crystal & space group & case & theory & remark & result \\
\hline
Ge & Fd$\bar{3}$m & periodically ordered alloy containing 1 Be_Ge per 16 Ge lattice sites, neutral Ge$_{15}$Be supercell, space group F$\bar{4}$3m, (111)[11$\bar{2}$] shear, all other stress components relaxed & r²SCAN & - & volume change (at 42% shear strain) -4.0 % \\
Si(100)-(2×1), with one H on each dimer atom & - & band of the antisymmetric deformation of CH3 bonded to O (6 modes per cell) at the reacting site after the step Si-H* + Hf(OMe)4 → Si-Hf(OMe)3* + MeOH, 1.2 nm² cell & rev-vdW-DF2 & the product may have lower forms & harmonic wavenumber (intensity-weighted mean) 1435 cm-1 \\
vapor-phase conversion of W(CH$_{3}$)$_{6}$ and CH$_{3}$ into W(CH$_{2}$)(CH$_{3}$)$_{5}$ and CH$_{4}$ by an abstraction mechanism & - & - & PBE0-D3(BJ)//ωB97X-D3(BJ) & the same calculation in ωB97M-V missed its lab check on activation energies & activation enthalpy at 298 K (from separated reactants, doublet path) 16.4 kJ/mol \\
HfNBr$_{2}$* + H* -> HfNBr* + HBr* on Hf/N-terminated HfN (100) & - & - & harmonic transition-state theory on rev-vdW-DF2 & this method missed its lab check on barriers; freeing the products takes more than this barrier; a much lower path may exist; the path's real top is probably higher; only an estimate, as no saddle converged; a reactant or product has no intact minimum & log10 of the forward rate constant in s⁻¹ (200 °C, per site at unit coverages) -18.9; log10 of the forward rate constant in s⁻¹ (300 °C, per site at unit coverages) -13.1; log10 of the forward rate constant in s⁻¹ (400 °C, per site at unit coverages) -9.1 \\
unmodified anatase TiO$_{2}$(101) & - & reaction Ti(CF3COO)4* + 4 H* (on O) → Ti vacancy holding 4 H + Ti(CF3COO)4(g) at a top Ti atom (originally bonded to 5 O), 1.55 nm² surface cell & HSE06-D3(BJ)//r²SCAN+rVV10 & not checked against measurements; a state may be metastable; the last uptake includes an O atom's return to its site & desorption energy of the etch product 4.65 eV \\
Al$_{3}$Hf & I4/mmm & freestanding (112) thin film (t = 0.23 nm), TiAl3-type (D0₂₂) structure, thickness 1 atomic plane & r²SCAN & this method missed its lab check on elements' work functions; the relaxation wasn't fully converged; magnetic here, unlike the bulk, perhaps spuriously & work function 4.18 eV \\
clean Mo(110) surface & - & band of the Mo-O stretch of O bonded to C and three Mo (the higher in wavenumber of 2 such; one mode per cell) at the reacting site before the step OMe* → H2C=O* + H* (earlier: OMe is adsorbed alone), cell area 1.1 nm² & rev-vdW-DF2 & not checked against measurements & infrared intensity (per cell, field normal to the surface) 0.0 km/mol \\
H$_{3}$PO$_{4}$-induced splitting of WO$_{2}$(OH)-OWO$_{2}$OH (WO$_{3}$ model cluster) at its W–O bond under aqueous conditions & - & 3 additional explicit water molecules, 1 M etchant, pathway in which the metal first binds the incoming group & ωB97M-V/C-PCM//B3LYP-D4 & this method missed its lab check; includes the metal's uptake of water; the metal may hold too few waters; forms with a further bridge, which can be much lower, were left out & Gibbs energy of the intermediate relative to the separated reactants (with the bond whole and a new group other than water on the metal, 25 °C) -90.6 kJ/mol; Gibbs energy of the second transition state relative to the separated reactants (W-O breaks, 25 °C) -18.5 kJ/mol; Gibbs energy of the product complex relative to the separated reactants (25 °C) -45.9 kJ/mol \\
wz-AlN with a cation-site Fe concentration of 8.33% & - & no applied stress, one SQS realization with cell contents Al$_{44}$Fe$_{4}$N$_{48}$ & r²SCAN+rVV10 & the same calculation in HSE06 missed its lab check & computed band gap (counting any defect levels) 1.5 eV \\
zircon-type ZrSiO$_{4}$ & - & vacancy–H defect pair (Va$_{\mathrm{O}}$–H$_{\mathrm{i}}$), charge state -3, C1 symmetry & PBEsol at r²SCAN's lattice & - & bond length H-Si (at the defect) 1.794 Å \\
GaN & - & As–Li defect pair (As$_{\mathrm{N}}$–Li$_{\mathrm{Ga}}$), charge -1, spin 1/2, about C3v symmetry, nucleus: Ga with 4 N at 1.90 to 1.97 Å and 1 Li at 2.64 Å, 4.64 Å from the atom with the most spin, mean of 3 alike & HSE & the isotropic part lacks core polarization & principal ⁶⁹Ga hyperfine value (smallest in size) -2.64 MHz; principal ⁶⁹Ga hyperfine value (middle in size) -2.86 MHz; principal ⁶⁹Ga hyperfine value (largest in size) 6.55 MHz \\
wurtzite ZnO & P63mc & Ba on Zn's site, neutral, 1e20 defects/cm³, averaged over directions & r²SCAN + T-matrix and Boltzmann transport & this method missed its lab check; may not be converged in the phonon mesh & lattice thermal conductivity at 300 K (with only the defect's mass change) 37.2 W/(m K); lattice thermal conductivity at 300 K (with only the defect's force-constant change) 28.1 W/(m K) \\
monoclinic ZrO2 & P21/c & Al on Zr's site next to interstitial H, charge -1, spin 1/2, about C1 symmetry, nucleus: Zr with 7 O at 2.07 to 2.32 Å, 3.32 Å from the atom with the most spin & PBEsol on HSE06 geometries & not checked against measurements; this charge is never the stable one & quadrupole coupling eQVzz/h of ⁹¹Zr -24.0 MHz \\
N_O at the 180° domain wall on (010) in polar orthorhombic HfO$_{2}$ (space group Pca2_1) & - & with the tetragonal pattern reversed and the polar layers in register, which is locally Pbca, at -2% biaxial strain across the polar axis, charge -1, defect at (0.25, 0.75, 0.25) of the non-polar parent's cell, 3-fold O site, one defect per 52 Å² of wall, wall moving with oxygen crossing the cation plane & PBEsol on r²SCAN+rVV10 geometries & not checked against measurements & barrier for the same area of wall without the defect 0.724 eV \\
diffusion of the Si vacancy along the coincidence interface of tetragonal WSi2(110) with N-terminated TiN(111) & - & commensurate 4:9 interface supercell, rotated 0.2°, TiN strained 1.2%/0.4% & GGA-PBEsol & the same calculation in r2SCAN missed its lab check; an idealized interface & migration barrier in the easiest direction minus the bulk's, plus the segregation energy -0.31 eV \\
amorphous Ga-Zn oxide (Ga:Zn = 5:1) & - & Ga atom (bonded to 5 O; to 4 O without the defect; 1.47 Å from the defect) at an O vacancy (charge +2; the missing O was bonded to 3 Ga; nearest metals Ga at 1.5 Å, Ga at 2.0 Å, Ga at 2.8 Å, Ga at 3.0 Å and Ga at 3.4 Å) & HSE06 on r²SCAN geometries & such values missed their lab check; a learned potential made the glass & quadrupole coupling C_Q of ⁷¹Ga -16.1 MHz \\